Simulation summary

## ZrSe3, free-standing 2D crystal, biaxial strain ε∥ = -0.8%
optB86b-vdW results
ionization potential (IP): 5.31 eV

## GeBiSbTe4, free-standing 2D crystal, biaxial strain ε∥ = +0.5%
PBE results
remark: doubtful
ionization potential (IP): 5.24 eV

## SrSn3O4, free-standing 2D crystal
PBEsol results
remark: doubtful
ionization potential (IP): 5.33 eV

## HfSeTe, sheet, +1% biaxial strain in its plane
r2SCAN results
ionization potential (IP): 5.11 eV

## Bi3Sb3SeS2Te6, free-standing 2D crystal, biaxial strain ε∥ = +1.6%
PBE+D3(BJ) results
remark: doubtful
ionization potential (IP): 5.16 eV

## CdCl2, sheet
HSE06 results
ionization potential (IP): 8.90 eV

## GeTe, sheet, -1% biaxial strain in its plane
PBEsol results
ionization potential (IP): 3.91 eV

## InGaTe2, free-standing 2D crystal
PBE+D3 results
remark: doubtful
ionization potential (IP): 5.34 eV

## CuBr, free-standing 2D crystal
r2SCAN results
ionization potential (IP): 5.43 eV

## As2S3, free-standing 2D crystal, -1% in-plane uniaxial strain perpendicular to the shortest lattice vector
PBE+D3(BJ) results
ionization potential (IP): 5.56 eV

## HfSTe, free-standing 2D crystal
r2SCAN results
ionization potential (IP): 5.71 eV

## GeBi2Se2Te2, free-standing 2D crystal
rev-vdW-DF2 results
ionization potential (IP): 5.17 eV

## BP, sheet
HSE06 results
ionization potential (IP): 5.44 eV

## BiSbSe2Te, free-standing 2D crystal
WC results
ionization potential (IP): 5.79 eV

## Ga6Te3SeS2, free-standing 2D crystal
r2SCAN results
remark: doubtful
ionization potential (IP): 5.66 eV

## WMoSe4, free-standing 2D crystal
HSE06@PBE results
ionization potential (IP): 5.35 eV